Within r2SCAN+SOC, neutral C at an interstitial site (C_i) in tetragonal BiPt9Sn2 [P4/mmm, tetragonal] (24-atom cell, from the pure elements) (remark: doubtful: it includes the strain energy of another functional's geometry) is found to have a formation energy E_f of 2.72 eV.